Computed values

| crystal | symmetry | case | theory | remark | result |
|---|---|---|---|---|---|
| gallium aluminum antimonide (Ga6AlSb7) | R3m | - | DFT-PBEsol | - | frequency of the lowest Γ-point optical mode (negative values denote imaginary frequencies) 25.63 cm-1; directionally averaged lattice thermal conductivity κL at room temperature 24.58 W/m·K; basal-plane (⊥ c) lattice thermal conductivity at room temperature 26.10 W/m·K; c-axis phonon thermal conductivity κph at room temperature 21.53 W/m·K; average lattice thermal conductivity of the isotopically pure crystal at room temperature 25.10 W/m·K |
| RbAuSe2O8 | P-1 | - | DFT-PBEsol | - | frequency of the lowest Γ-point optical mode (negative values denote imaginary frequencies) 34.55 cm-1; relative permittivity εr (electronic contribution, averaged over directions) 3.324; orientationally averaged refractive index in the long-wavelength limit 1.823 |
| magnesium cadmium sulfide (MgCd4S5) | I-4 | - | DFT-r2SCAN | - | frequency of the lowest Γ-point optical mode (negative values denote imaginary frequencies) 60.20 cm-1; directionally averaged lattice thermal conductivity κL at room temperature 7.988 W/m·K; basal-plane (⊥ c) lattice thermal conductivity at room temperature 8.281 W/m·K; c-axis phonon thermal conductivity κph at room temperature 7.403 W/m·K; average lattice thermal conductivity of the isotopically pure crystal at room temperature 8.183 W/m·K |
| KScSeTe | R3m | - | DFT-PBEsol | - | frequency of the lowest Γ-point optical mode (negative values denote imaginary frequencies) 98.88 cm-1 |
| Ni-Cu-Ag compound NiCuAg3 | Cm | under 8 GPa pressure | EAM (force field) | - | frequency of the lowest Γ-point optical mode (negative values denote imaginary frequencies) 113.4 cm-1 |
| 211 MAX phase Ta2AlC | - | -3% (11-20) biaxial strain | PET-MAD-S 1.6 (machine-learned potential) | - | frequency of the lowest Γ-point optical mode (negative values denote imaginary frequencies) 64.91 cm-1 |
| Sn5SSeTe3 | Cm | with the lattice vectors of Ge5SSeTe3 | DFT-r2SCAN | - | frequency of the lowest Γ-point optical mode (negative values denote imaginary frequencies) 35.04 cm-1 |
| Rb2AuAs | Cmcm | on the lattice of Cs2AuAs | PET-OMAD-S+D3(BJ) (machine-learned potential) | doubtful: it relaxed to a cell whose proportions differ from the given one's by over 8% | frequency of the lowest Γ-point optical mode (negative values denote imaginary frequencies) 34.70 cm-1 |